Simulation summary

According to DFT-r2SCAN, Sc$_2$AgSi$_3$ (scandium silver silicide) (space group Fmmm) has a mean net atomic charge of Sc from Bader analysis of 1.55 e, a mean net atomic charge of Ag from Bader analysis of -1.11 e and a mean net atomic charge of Si from Bader analysis of -0.66 e. At the r2SCAN+rVV10 level, C$_{20}$H$_{14}$N$_2$O (space group P$\bar{1}$) shows a mean net atomic charge of C from Bader analysis of 0.09 e, a mean net atomic charge of H from Bader analysis of 0.07 e, a mean net atomic charge of O from Bader analysis of -1.18 e and a mean net atomic charge of N from Bader analysis of -0.77 e. At the DFT-r2SCAN level, Y$_4$Pt$_2$Zn$_5$ intermetallic (space group P2/m) shows a mean net atomic charge of Y from Bader analysis of 1.63 e, a mean net atomic charge of Pt from Bader analysis of -1.70 e and a mean net atomic charge of Zn from Bader analysis of -0.62 e. According to DFT-r2SCAN, Gd$_3$NbO$_7$ (gadolinium niobium oxide) (space group Pc) has a mean net atomic charge of Gd from Bader analysis of 2.14 e, a mean net atomic charge of Nb from Bader analysis of 2.83 e and a mean net atomic charge of O from Bader analysis of -1.32 e. At the DFT-r2SCAN level, Pb2O3 (space group Pnma) shows a mean net atomic charge of Pb from Bader analysis of 1.76 e and a mean net atomic charge of O from Bader analysis of -1.18 e. At the r2SCAN+U level, Mn$_2$CrTaO$_6$ (manganese chromium tantalum oxide) (space group R3) shows a mean net atomic charge of Mn from Bader analysis of 1.54 e, a mean net atomic charge of Cr from Bader analysis of 1.91 e, a mean net atomic charge of Ta from Bader analysis of 3.00 e and a mean net atomic charge of O from Bader analysis of -1.33 e. At the DFT-r2SCAN level, AgMnZrS$_4$ (silver manganese zirconium sulfide) (space group Imma) shows a mean net atomic charge of Ag from Bader analysis of 0.50 e, a mean net atomic charge of Mn from Bader analysis of 1.35 e, a mean net atomic charge of Zr from Bader analysis of 2.22 e and a mean net atomic charge of S from Bader analysis of -1.02 e. According to DFT-r2SCAN, V4MoRh5 (space group P4/mmm) has a mean net atomic charge of V from Bader analysis of 1.06 e, a mean net atomic charge of Mo from Bader analysis of 0.67 e and a mean net atomic charge of Rh from Bader analysis of -0.98 e. At the DFT-r2SCAN level, Sc$_5$Co$_2$Ni intermetallic (space group I4/mcm) shows a mean net atomic charge of Sc from Bader analysis of 1.34 e, a mean net atomic charge of Co from Bader analysis of -1.95 e and a mean net atomic charge of Ni from Bader analysis of -2.79 e. At the r2SCAN+U level, columbite-type nickel(II) metavanadate shows a mean net atomic charge of Ni from Bader analysis of 1.44 e, a mean net atomic charge of V from Bader analysis of 2.36 e and a mean net atomic charge of O from Bader analysis of -1.03 e. According to r2SCAN+rVV10, TlAg$_2$AlSe$_4$ (thallium silver aluminum selenide) (space group I$\bar{4}$) has a mean net atomic charge of Tl from Bader analysis of 0.77 e, a mean net atomic charge of Ag from Bader analysis of 0.34 e, a mean net atomic charge of Al from Bader analysis of 2.21 e and a mean net atomic charge of Se from Bader analysis of -0.91 e. According to DFT-r2SCAN, Ti$_2$MnIr$_2$CuGa$_2$ (space group P$\bar{4}$m2) has a mean net atomic charge of Ti from Bader analysis of 1.43 e, a mean net atomic charge of Mn from Bader analysis of 0.40 e, a mean net atomic charge of Ir from Bader analysis of -1.74 e, a mean net atomic charge of Cu from Bader analysis of -0.18 e and a mean net atomic charge of Ga from Bader analysis of 0.20 e. According to r2SCAN+U, FeCrF5 (space group P-1) has a mean net atomic charge of Fe from Bader analysis of 1.63 e, a mean net atomic charge of Cr from Bader analysis of 2.09 e and a mean net atomic charge of F from Bader analysis of -0.75 e. According to DFT-r2SCAN, Sc$_5$CoAl$_4$ intermetallic (space group P4/mmm) has a mean net atomic charge of Sc from Bader analysis of 1.33 e, a mean net atomic charge of Co from Bader analysis of -1.60 e and a mean net atomic charge of Al from Bader analysis of -1.26 e. At the DFT-r2SCAN level, VAgAl$_2$ intermetallic (space group P4/mmm) shows a mean net atomic charge of V from Bader analysis of 0.30 e, a mean net atomic charge of Ag from Bader analysis of -0.68 e and a mean net atomic charge of Al from Bader analysis of 0.19 e. According to r2SCAN+rVV10, Ca2CeThP4 (space group P2/m) has a mean net atomic charge of Ca from Bader analysis of 1.46 e, a mean net atomic charge of Ce from Bader analysis of 1.73 e, a mean net atomic charge of Th from Bader analysis of 2.08 e and a mean net atomic charge of P from Bader analysis of -1.68 e.